| compound | symmetry | system | method | remark | result | experimental value |
|---|---|---|---|---|---|---|
| NaLiCd3O4 | Cm | - | HSE06 | without LO-TO splitting | highest zone-center phonon 544 cm⁻¹ | - |
| AlWNbTi | P4mm, #99 | - | PBEsol | - | elastic Debye temperature 381.8 K | - |
| YScIn2N4 | I-4m2 | +1.5% biaxial strain in the (001) plane | PBEsol | - | energy relative to the unstrained cell 4.574 meV/atom; mean in-plane stress, positive in tension 3.772 GPa | - |
| InZr$_{4}$SiC$_{2}$ | P-6m2, #187 | - | r2SCAN | - | density of states within about 0.2 eV of the Fermi level 0.356 states/eV per atom | - |
| MoHfB$_{4}$ | P6/mmm, #191 | - | r2SCAN | - | bulk modulus 287 GPa | - |
| SnNi$_{4}$Zr | F-43m, #216 | on the lattice of ZrNi4Zn | r2SCAN | - | electron-phonon coupling constant λ 0.375; electrons' mean free path at 300 K 6.199 nm | - |
| B33 TiNi | - | -1.5% biaxial strain in the (001) plane | MACE-MPA-0 (machine-learned potential) | without LO-TO splitting | highest zone-center phonon 221 cm⁻¹ | - |
| V$_{2}$ZrS$_{4}$Se$_{2}$ | P-3m1, #164 | -2.25% biaxial strain in the (0001) plane | rVV10 | - | volume 20.2 Å³ per atom | - |
| AlZn$_{3}$O$_{4}$ | I-42m, #121 | - | HSE06 | - | density of states within about 0.2 eV of the Fermi level 0.090 states/eV per atom | - |
| ordered Al$_{0.5}$In$_{0.5}$S | R-3m, #166 | - | optB88-vdW | - | volume 20.8 Å³ per atom | - |
| ordered BaSe$_{0.8}$Te$_{0.2}$ | I4/m, #87 | - | r2SCAN | - | calculated smallest direct gap 2.349 eV | - |
| TiAg$_{4}$Te$_{4}$ | I-42m, #121 | - | HSE06 | - | calculated band gap 1.59 eV | - |
| Fr2RbBiH5F | I4mm | - | PBEsol | - | hole mass (harmonic mean over directions) 1.378 m_e; highest zone-centre vibration of the computed cell 1363 cm⁻¹ | - |
| InAg$_{2}$Pt | I-4m2, #119 | - | SevenNet-0 (machine-learned potential) | doubtful: it relaxed to a cell whose proportions differ from the given one's by over 8% | volume 17.9 Å³ per atom | - |
| HgCdSr$_{4}$P$_{2}$As$_{2}$ | Pm, #6 | - | r2SCAN | - | mean distance from the Hg site to its 3 nearest neighbours 2.636 Å | - |
| SrMg2CuGa | I4mm | - | r2SCAN | - | density of states within about 0.2 eV of the Fermi level 0.659 states/eV per atom; Drude plasma energy (mean over directions) 5.680 eV; Drude plasma energy (in the basal plane) 5.453 eV; Drude plasma energy (along c) 6.109 eV; resistivity times mean free path, ρλ (mean over directions) 10.45 10⁻¹⁶ Ω m²; resistivity times mean free path, ρλ (in the basal plane) 10.13 10⁻¹⁶ Ω m² | - |
| Pb$_{5}$SnSe$_{6}$ | P-31m, #162 | - | r2SCAN | - | calculated band gap 0.00 eV | - |
| Mg2GeO4 | P-3m1 | - | DD-r2SCANH | - | calculated band gap 7.41 eV | Mg2GeO4 (spinel, Fd-3m): optical gap = 5.1 eV (film, spectroscopic ellipsometry) |
| SnInAg$_{10}$ | C2/m, #12 | +3% biaxial strain in the (001) plane | r2SCAN | without LO-TO splitting | highest zone-center phonon 156 cm⁻¹ | - |
| Na2O | Fm-3m | - | PBEsol | without LO-TO splitting | highest zone-center phonon 281 cm⁻¹ | - |
| CsRbCd2Bi2 | P4mm | on the lattice of CsRbMg2Bi2 | HSE06 | - | density of states within about 0.2 eV of the Fermi level 0.065 states/eV per atom | - |
| Ba3HfZrTiO9 | P3m1 | +2% biaxial strain in the (0001) plane, other dimensions held | optB88-vdW | - | energy relative to the unstrained cell 13.37 meV/atom; mean in-plane stress, positive in tension 7.170 GPa | - |
| Al$_{5}$C$_{3}$N | P6$_{3}$mc, #186 | +2% biaxial strain in the (0001) plane | r2SCAN | - | lattice constant a 3.355 Å; lattice constant c 21.55 Å; density 2.924 g/cm³; mean distance to the nearest neighbour 1.936 Å; shortest distance from Al to its first shell of neighbours 1.840 Å; longest distance from Al to its first shell of neighbours 2.112 Å | unstrained Al5C3N (E9_4, P63mc): a = 3.285, c = 21.65 Å; unstrained Al5C3N (P63mc): density = 3.039 g/cm³ (X-ray density, X-ray diffraction) |
| Ti4GaC2P | P-6m2 | - | PBEsol | without LO-TO splitting | highest zone-center phonon 628 cm⁻¹ | - |